a single Pt adatom on monolayer WSe2 under 3% of biaxial tension
functional: r2SCAN+rVV10
shortest distance to an Se atom at the most stable adsorption site: 2.41 angstrom
z$_{ad}$ − z$_{top}$(clean) at the lowest-energy site: 1.17 angstrom
Bader charge at the lowest-energy site: -0.17 e
adatom local spin magnetic moment, magnitude, by Hirshfeld analysis at the energetically most favorable site: 0.00 μ_B